Relaxed structures from a DFT study of SiH2Cl2 adsorbed on bare monoclinic WO3(001)

They can include metastable forms and reference structures, such as a clean host or a free molecule. Learned potentials proposed many of the starting structures, and made any amorphous part.

A slab (Cl2H2O96SiW32), relaxed in r2SCAN+rVV10 with the first 64 atoms held:
133
Lattice="10.4162 0 0 -0.0416 10.4161 0 0 0 37" pbc="T T F"
O 4.424 1.112 5
O 9.318 1.441 5.007
O 9.612 6.32 5
O 4.089 6.649 5.007
W 4.149 1.048 6.661
W 9.277 1.123 6.662
O 8.126 4.812 6.746
O 2.88 4.854 6.699
W 4.048 6.331 6.662
W 9.336 6.256 6.661
O 2.897 10.02 6.746
O 8.067 10.062 6.699
O 2.665 2.281 6.782
O 5.561 5.127 6.781
O 7.852 7.489 6.782
O 0.332 10.335 6.781
O 7.856 2.3 7.171
O 0.109 2.528 7.24
O 5.28 2.561 7.194
O 0.368 5.108 7.168
O 2.628 7.508 7.171
O 5.297 7.737 7.24
O 0.051 7.769 7.194
O 5.555 10.316 7.168
W 1.564 3.659 7.407
W 6.673 3.763 7.408
W 6.751 8.867 7.407
W 1.444 8.971 7.408
O 9.296 0.739 8.964
O 3.805 1.02 8.976
O 4.067 5.947 8.964
O 8.992 6.228 8.976
O 1.916 3.687 9.095
O 6.723 4.072 9.104
O 7.103 8.895 9.095
O 1.494 9.28 9.104
W 4.215 0.994 10.665
W 9.344 1.102 10.664
O 0.459 2.131 10.727
O 5.624 2.179 10.667
O 8.207 2.538 10.728
O 0.05 4.708 10.725
W 9.402 6.202 10.665
W 4.115 6.31 10.664
O 5.646 7.339 10.727
O 0.395 7.387 10.667
O 2.978 7.746 10.728
O 5.237 9.916 10.725
O 3.039 2.491 11.233
O 5.211 4.751 11.222
O 2.626 5.152 11.223
O 8.226 7.699 11.233
O -0.018 9.959 11.222
O 7.813 10.36 11.223
W 1.601 3.622 11.293
W 6.707 3.693 11.293
O 7.883 5.107 11.284
W 6.788 8.83 11.293
W 1.478 8.902 11.293
O 2.654 10.315 11.284
O 4.554 1.029 12.857
O 9.432 1.367 12.868
O 9.741 6.237 12.857
O 4.203 6.575 12.868
O 6.733 3.259 12.975
O 1.189 3.602 12.984
O 1.514 8.466 12.975
O 6.389 8.806 12.995
W 9.457 0.918 14.546
W 9.332 6.205 14.549
O 8.263 9.898 14.515
W 4.134 1.024 14.552
O 2.696 2.134 14.555
O 3.062 4.718 14.567
O 8.329 4.661 14.599
W 4.22 6.127 14.576
O 7.89 7.324 14.596
O 3.103 9.897 14.646
O 0.517 10.308 14.595
O 5.739 5.101 14.656
O 7.941 2.059 15.074
O 5.284 2.516 15.104
O 0.487 5.133 15.134
O 2.726 7.312 15.099
O 0.051 7.71 15.083
W 6.715 8.85 15.118
O 5.697 10.351 15.111
O 0.102 2.452 15.162
W 6.832 3.518 15.166
W 1.516 3.619 15.163
O 5.322 7.691 15.159
W 1.579 8.734 15.161
O 9.413 0.538 16.695
O 3.861 1.025 16.724
O 9.038 6.153 16.723
O 1.955 3.51 16.836
O 4.187 5.885 16.764
O 7.184 8.816 16.847
O 6.952 3.856 16.863
O 1.561 9.105 16.856
W 9.432 0.801 18.406
W 4.249 0.911 18.41
W 9.442 6.058 18.403
O 5.308 9.868 18.443
O 0.111 4.618 18.528
W 4.157 5.999 18.541
O 5.736 7.263 18.477
O 3.057 7.618 18.543
O 0.495 1.986 18.631
O 5.709 2.055 18.592
O 8.388 2.387 18.728
O 0.404 7.25 18.677
W 6.831 8.631 18.843
O 5.369 4.629 18.863
O 2.665 5.002 18.892
O 8.317 7.615 19.03
O 0.068 9.886 19.043
O 2.753 10.256 19.006
O 7.89 10.293 18.961
O 3.159 2.373 19.112
W 1.621 3.404 19.13
W 6.902 3.496 19.148
W 1.679 8.709 19.121
O 8.023 5.063 19.153
O 6.422 8.798 20.642
O 6.798 3.245 20.813
O 1.292 3.506 20.785
O 1.717 8.462 20.791
Cl 4.343 6.463 20.905
Cl 4.63 0.678 21.376
Si 5.969 9.658 21.957
H 7.145 10.384 22.464
H 5.312 8.786 22.936

A slab (Cl2H2O96SiW32), relaxed in r2SCAN+rVV10 with the first 64 atoms held:
133
Lattice="10.4162 0 0 -0.0416 10.4161 0 0 0 37" pbc="T T F"
O 4.424 1.112 5
O 9.318 1.441 5.007
O 9.612 6.32 5
O 4.089 6.649 5.007
W 4.149 1.048 6.661
W 9.277 1.123 6.662
O 8.126 4.812 6.746
O 2.88 4.854 6.699
W 4.048 6.331 6.662
W 9.336 6.256 6.661
O 2.897 10.02 6.746
O 8.067 10.062 6.699
O 2.665 2.281 6.782
O 5.561 5.127 6.781
O 7.852 7.489 6.782
O 0.332 10.335 6.781
O 7.856 2.3 7.171
O 0.109 2.528 7.24
O 5.28 2.561 7.194
O 0.368 5.108 7.168
O 2.628 7.508 7.171
O 5.297 7.737 7.24
O 0.051 7.769 7.194
O 5.555 10.316 7.168
W 1.564 3.659 7.407
W 6.673 3.763 7.408
W 6.751 8.867 7.407
W 1.444 8.971 7.408
O 9.296 0.739 8.964
O 3.805 1.02 8.976
O 4.067 5.947 8.964
O 8.992 6.228 8.976
O 1.916 3.687 9.095
O 6.723 4.072 9.104
O 7.103 8.895 9.095
O 1.494 9.28 9.104
W 4.215 0.994 10.665
W 9.344 1.102 10.664
O 0.459 2.131 10.727
O 5.624 2.179 10.667
O 8.207 2.538 10.728
O 0.05 4.708 10.725
W 9.402 6.202 10.665
W 4.115 6.31 10.664
O 5.646 7.339 10.727
O 0.395 7.387 10.667
O 2.978 7.746 10.728
O 5.237 9.916 10.725
O 3.039 2.491 11.233
O 5.211 4.751 11.222
O 2.626 5.152 11.223
O 8.226 7.699 11.233
O -0.018 9.959 11.222
O 7.813 10.36 11.223
W 1.601 3.622 11.293
W 6.707 3.693 11.293
O 7.883 5.107 11.284
W 6.788 8.83 11.293
W 1.478 8.902 11.293
O 2.654 10.315 11.284
O 4.554 1.029 12.857
O 9.432 1.367 12.868
O 9.741 6.237 12.857
O 4.203 6.575 12.868
O 6.739 3.254 12.977
O 1.205 3.586 12.988
O 1.512 8.463 12.977
O 6.389 8.797 12.988
W 9.464 0.919 14.55
W 4.235 6.127 14.55
W 9.341 6.197 14.55
W 4.16 0.989 14.556
O 2.729 2.131 14.627
O 3.065 4.718 14.551
O 8.323 4.67 14.61
O 5.743 5.085 14.624
O 7.908 7.338 14.609
O 3.097 9.884 14.628
O 8.254 9.925 14.552
O 0.515 10.294 14.623
O 7.97 2.085 15.115
O 5.301 2.495 15.125
O 0.487 5.127 15.109
O 2.74 7.292 15.112
O 0.065 7.7 15.115
O 5.681 10.335 15.113
O 0.133 2.442 15.182
W 6.826 3.515 15.181
W 1.539 3.621 15.178
O 5.318 7.651 15.184
W 1.592 8.72 15.178
W 6.727 8.826 15.177
O 9.447 0.542 16.734
O 4.216 5.745 16.73
O 9.029 6.134 16.736
O 3.878 0.932 16.773
O 1.945 3.613 16.869
O 6.892 3.888 16.881
O 7.149 8.806 16.864
O 1.637 9.077 16.878
W 9.508 0.844 18.432
W 4.277 6.058 18.426
W 9.382 6.165 18.425
W 4.212 0.962 18.47
O 0.482 2.045 18.645
O 5.673 2.097 18.577
O 0.427 7.279 18.604
O 5.674 7.251 18.633
O 8.332 2.328 18.684
O 0.146 4.705 18.667
O 3.099 7.528 18.67
O 5.346 9.902 18.655
O 3.092 2.359 19.034
O 8.293 7.553 19.047
O 5.376 4.688 19.056
O 2.81 5.027 19.101
O 8.058 4.986 19.147
O 0.135 9.887 19.058
O 2.804 10.182 19.097
O 7.993 10.236 19.099
W 6.91 3.493 19.162
W 1.61 3.573 19.166
W 1.675 8.697 19.169
W 6.801 8.775 19.165
O 6.841 3.183 20.826
O 1.337 3.5 20.831
O 1.643 8.396 20.829
O 6.524 8.69 20.827
Cl 4.686 0.813 21.409
H 4.171 3.662 21.485
Si 4.425 2.592 22.461
H 5.616 2.77 23.298
Cl 2.805 2.356 23.665

A slab (Cl2H2O96SiW32), relaxed in r2SCAN+rVV10 with the first 64 atoms held:
133
Lattice="10.4162 0 0 -0.0416 10.4161 0 0 0 37" pbc="T T F"
O 4.424 1.112 5
O 9.318 1.441 5.007
O 9.612 6.32 5
O 4.089 6.649 5.007
W 4.149 1.048 6.661
W 9.277 1.123 6.662
O 8.126 4.812 6.746
O 2.88 4.854 6.699
W 4.048 6.331 6.662
W 9.336 6.256 6.661
O 2.897 10.02 6.746
O 8.067 10.062 6.699
O 2.665 2.281 6.782
O 5.561 5.127 6.781
O 7.852 7.489 6.782
O 0.332 10.335 6.781
O 7.856 2.3 7.171
O 0.109 2.528 7.24
O 5.28 2.561 7.194
O 0.368 5.108 7.168
O 2.628 7.508 7.171
O 5.297 7.737 7.24
O 0.051 7.769 7.194
O 5.555 10.316 7.168
W 1.564 3.659 7.407
W 6.673 3.763 7.408
W 6.751 8.867 7.407
W 1.444 8.971 7.408
O 9.296 0.739 8.964
O 3.805 1.02 8.976
O 4.067 5.947 8.964
O 8.992 6.228 8.976
O 1.916 3.687 9.095
O 6.723 4.072 9.104
O 7.103 8.895 9.095
O 1.494 9.28 9.104
W 4.215 0.994 10.665
W 9.344 1.102 10.664
O 0.459 2.131 10.727
O 5.624 2.179 10.667
O 8.207 2.538 10.728
O 0.05 4.708 10.725
W 9.402 6.202 10.665
W 4.115 6.31 10.664
O 5.646 7.339 10.727
O 0.395 7.387 10.667
O 2.978 7.746 10.728
O 5.237 9.916 10.725
O 3.039 2.491 11.233
O 5.211 4.751 11.222
O 2.626 5.152 11.223
O 8.226 7.699 11.233
O -0.018 9.959 11.222
O 7.813 10.36 11.223
W 1.601 3.622 11.293
W 6.707 3.693 11.293
O 7.883 5.107 11.284
W 6.788 8.83 11.293
W 1.478 8.902 11.293
O 2.654 10.315 11.284
O 4.554 1.029 12.857
O 9.432 1.367 12.868
O 9.741 6.237 12.857
O 4.203 6.575 12.868
O 6.739 3.248 12.976
O 1.199 3.591 12.987
O 1.509 8.457 12.977
O 6.388 8.798 12.987
W 9.465 0.917 14.549
W 4.149 0.988 14.549
O 3.058 4.72 14.547
W 4.238 6.123 14.548
O 2.722 2.132 14.602
O 8.32 4.671 14.608
O 5.742 5.078 14.609
W 9.337 6.195 14.553
O 7.914 7.344 14.609
O 3.092 9.879 14.601
O 8.246 9.929 14.552
O 0.509 10.286 14.613
O 7.971 2.084 15.119
O 5.296 2.488 15.127
O 0.482 5.121 15.127
O 2.746 7.293 15.121
O 0.072 7.694 15.134
O 5.667 10.331 15.121
O 0.134 2.437 15.183
W 6.823 3.509 15.179
W 1.538 3.619 15.177
O 5.324 7.643 15.184
W 1.596 8.718 15.174
W 6.724 8.83 15.179
O 9.454 0.529 16.733
O 3.815 0.927 16.743
O 4.236 5.72 16.718
O 8.994 6.13 16.75
O 1.97 3.583 16.862
O 6.88 3.889 16.876
O 7.143 8.814 16.867
O 1.665 9.117 16.868
W 9.501 0.841 18.43
W 4.19 0.966 18.427
W 4.282 6.052 18.41
W 9.393 6.177 18.433
O 0.422 7.321 18.484
O 5.625 2.103 18.568
O 8.3 2.297 18.647
O 0.175 4.709 18.589
O 5.659 7.267 18.622
O 3.089 7.517 18.61
O 0.462 2.054 18.657
O 5.346 9.934 18.658
O 3.069 2.32 19.081
O 5.391 4.704 19.059
O 2.824 5.012 19.085
O 8.268 7.537 19.058
W 1.681 8.696 19.129
O 0.158 9.897 19.055
O 8.009 10.213 19.116
W 6.911 3.497 19.166
W 1.601 3.578 19.157
O 8.084 4.95 19.161
W 6.789 8.778 19.171
O 2.845 10.163 19.166
H 10.131 6.208 20.622
O 6.837 3.137 20.812
O 1.285 3.58 20.818
O 1.607 8.284 20.77
O 6.478 8.706 20.826
Si 10.056 6.323 22.107
Cl 9.247 8.133 22.528
Cl 8.822 4.833 22.715
H 0.971 6.173 22.706

A slab (Cl2H2O96SiW32), relaxed in r2SCAN+rVV10 with the first 64 atoms held:
133
Lattice="10.4162 0 0 -0.0416 10.4161 0 0 0 37" pbc="T T F"
O 4.424 1.112 5
O 9.318 1.441 5.007
O 9.612 6.32 5
O 4.089 6.649 5.007
W 4.149 1.048 6.661
W 9.277 1.123 6.662
O 8.126 4.812 6.746
O 2.88 4.854 6.699
W 4.048 6.331 6.662
W 9.336 6.256 6.661
O 2.897 10.02 6.746
O 8.067 10.062 6.699
O 2.665 2.281 6.782
O 5.561 5.127 6.781
O 7.852 7.489 6.782
O 0.332 10.335 6.781
O 7.856 2.3 7.171
O 0.109 2.528 7.24
O 5.28 2.561 7.194
O 0.368 5.108 7.168
O 2.628 7.508 7.171
O 5.297 7.737 7.24
O 0.051 7.769 7.194
O 5.555 10.316 7.168
W 1.564 3.659 7.407
W 6.673 3.763 7.408
W 6.751 8.867 7.407
W 1.444 8.971 7.408
O 9.296 0.739 8.964
O 3.805 1.02 8.976
O 4.067 5.947 8.964
O 8.992 6.228 8.976
O 1.916 3.687 9.095
O 6.723 4.072 9.104
O 7.103 8.895 9.095
O 1.494 9.28 9.104
W 4.215 0.994 10.665
W 9.344 1.102 10.664
O 0.459 2.131 10.727
O 5.624 2.179 10.667
O 8.207 2.538 10.728
O 0.05 4.708 10.725
W 9.402 6.202 10.665
W 4.115 6.31 10.664
O 5.646 7.339 10.727
O 0.395 7.387 10.667
O 2.978 7.746 10.728
O 5.237 9.916 10.725
O 3.039 2.491 11.233
O 5.211 4.751 11.222
O 2.626 5.152 11.223
O 8.226 7.699 11.233
O -0.018 9.959 11.222
O 7.813 10.36 11.223
W 1.601 3.622 11.293
W 6.707 3.693 11.293
O 7.883 5.107 11.284
W 6.788 8.83 11.293
W 1.478 8.902 11.293
O 2.654 10.315 11.284
O 4.554 1.029 12.857
O 9.432 1.367 12.868
O 9.741 6.237 12.857
O 4.203 6.575 12.868
O 6.74 3.26 12.977
O 1.229 3.585 12.989
O 1.51 8.454 13.003
O 6.415 8.787 12.989
W 4.258 1.022 14.572
W 9.417 1.022 14.573
O 3.069 4.736 14.628
O 8.318 4.678 14.637
O 5.718 5.079 14.644
W 4.238 6.197 14.566
W 9.414 6.179 14.569
O 8.251 9.943 14.614
O 2.743 2.121 14.668
O 7.936 7.326 14.69
O 3.076 9.89 14.651
O 0.487 10.282 14.667
W 1.595 8.785 14.975
O 7.951 2.1 15.12
O 5.311 2.493 15.123
O 0.482 5.095 15.108
O 2.714 7.318 15.089
O 0.094 7.703 15.118
O 5.665 10.303 15.091
O 0.144 2.439 15.162
W 1.622 3.596 15.208
W 6.829 3.606 15.194
O 5.33 7.647 15.166
W 6.807 8.81 15.206
O 9.483 0.585 16.772
O 3.874 0.893 16.783
O 4.213 5.845 16.776
O 9.092 6.124 16.787
O 1.936 3.566 16.919
O 6.86 3.927 16.9
O 7.103 8.831 16.919
O 1.66 9.094 16.901
W 9.452 0.899 18.466
W 4.213 0.972 18.472
W 4.259 6.081 18.48
W 9.374 6.141 18.485
O 5.641 2.142 18.582
O 8.306 2.355 18.629
O 0.196 4.739 18.731
O 0.459 7.327 18.666
W 1.641 8.798 18.67
O 0.46 2.065 18.813
O 5.632 7.323 18.752
O 3.061 7.578 18.815
O 5.363 9.987 18.835
O 8.291 7.572 19.048
O 3.106 2.333 19.138
O 5.398 4.754 19.102
O 2.834 5.026 19.104
O 0.182 9.914 19.105
O 2.8 10.182 19.149
W 6.866 3.511 19.184
W 1.613 3.553 19.241
O 8.068 4.986 19.157
O 8.035 10.246 19.152
W 6.808 8.769 19.251
O 6.86 3.172 20.84
O 1.394 3.589 20.921
O 6.623 8.697 20.93
O 1.501 8.488 20.951
H 2.313 6.138 21.305
H 1.088 9.284 21.312
Cl 9.844 6.36 21.616
Si 1.326 7.076 21.824
Cl 1.614 7.552 23.766
